{"compound": "bcc Na", "method": "vdW-DF-cx", "elastic tensor component C33 [GPa]": 7.9}
{"compound": "cubic AlSb", "space_group": "No. 216", "method": "revTPSS", "elastic tensor component C33 [GPa]": 80.9, "elastic tensor component C44 [GPa]": 37.9, "elastic tensor component C66 [GPa]": 37.9, "experiment": "C44 41.55 GPa (sphalerite, 300 K, ultrasonic wave propagation)"}
{"compound": "cubic Cu₂Mg", "space_group": "No. 227", "method": "PBE", "elastic tensor component C33 [GPa]": 132, "elastic tensor component C44 [GPa]": 45.9, "elastic tensor component C66 [GPa]": 45.9, "experiment": "C44 42.3 GPa"}
{"compound": "α-GeTe", "method": "vdW-DF3-opt2", "elastic tensor component C33 [GPa]": 43.4, "elastic tensor component C44 [GPa]": 33.9, "elastic tensor component C66 [GPa]": 38.4}
{"compound": "Li", "space_group": "Im-3m", "method": "SCAN", "elastic tensor component C33 [GPa]": 13.9, "elastic tensor component C44 [GPa]": 11.1, "elastic tensor component C66 [GPa]": 11.1, "experiment": "C44 8.78 GPa (bcc, single crystal, 298 K)"}